[rVV10] Cd6TeS5 in Cm: mean electron effective mass = 0.08 m_e
[PBEsol] In3P2As in C222, no. 21 (remark: doubtful: the gap is so narrow that the bands may be inverted): mean electron effective mass = 0.02 m_e
[PBEsol] HgMg3Se4 in P-43m, no. 215: mean electron effective mass = 0.13 m_e
[HSE06] Si6Sn2CGe3 in Fmm2, no. 42: mean electron effective mass = 0.25 m_e
[PBEsol] VTlBa2O6 in I4/m, no. 87: mean electron effective mass = 0.34 m_e
[HSE06] Mg2CdSeTe2 in C222, no. 21: mean electron effective mass = 0.14 m_e
[HSEsol] Cu2SiS3 in Imm2, no. 44: mean electron effective mass = 0.40 m_e
[r²SCAN+D4] InAlLi2SeS3 in P1, no. 1: mean electron effective mass = 0.37 m_e
[PBEsol] HfMnF6 in R-3, no. 148 (remark: doubtful): mean electron effective mass = 2.06 m_e
[LDA] AlAuS2 in Ibam, no. 72: mean electron effective mass = 0.33 m_e
[MS1] Mg5CaAs4 in P-3m1, no. 164: mean electron effective mass = 0.36 m_e
[PBEsol] Al4SbPBi2 in I-4, no. 82: mean electron effective mass = 0.07 m_e
[HSE06] MgCaCs2As2 in P-4m2, no. 115: mean electron effective mass = 0.19 m_e
[r2SCAN] Sr3SiO in Imma, no. 74: mean electron effective mass = 0.14 m_e
[PBEsol] W2YCsO8 in P-3m1, no. 164: mean electron effective mass = 1.13 m_e
[BLYP] AuScTe2 in R-3m, no. 166: mean electron effective mass = 0.26 m_e
[PBEsol] CdRbAsBr3Cl3 in P1, no. 1: mean electron effective mass = 1.25 m_e
[HISS+SOC] Ga3AlO4F4 in P-6m2, no. 187: mean electron effective mass = 0.39 m_e
[r²SCAN+D3(BJ)] CaSiPAs in I2_12_12_1, no. 24 (remark: doubtful): mean electron effective mass = 0.50 m_e
[EV93] Mg2ZnCdS4 in I-4: mean electron effective mass = 0.28 m_e
[HSE06] CsRbLi4BiSb in Pmm2: mean electron effective mass = 0.20 m_e
[PBEsol] NbLu2LiO6 in R3, no. 146 (remark: doubtful): mean electron effective mass = 2.67 m_e
[PBEsol] HfBa2OS3 in Immm, no. 71: mean electron effective mass = 0.56 m_e
[PBEsol] Al2Ga2BP5 in R3m, no. 160: mean electron effective mass = 0.23 m_e
[HLE17] KHCl2 in I4/mcm, no. 140: mean electron effective mass = 0.52 m_e
[HSE06] V2PbO6 in P-31m, no. 162 (remark: doubtful): mean electron effective mass = 1.69 m_e
[HSE06] Cu2Mg2Ca3As4 in P-3m1, no. 164: mean electron effective mass = 0.38 m_e
[r2SCAN] BiSeO in I4/mmm, no. 139: mean electron effective mass = 0.28 m_e
[r2SCAN] MgLi2GeSeS3 in P1, no. 1 (remark: doubtful): mean electron effective mass = 0.80 m_e
[r2SCAN] Ga2In3AgS4Se4 in P-4, no. 81: mean electron effective mass = 0.18 m_e
[SOGGA11] AlNbO4 in F-43m: mean electron effective mass = 0.76 m_e
[AM05] Sr2HFCl2 in P-4m2, no. 115: mean electron effective mass = 0.52 m_e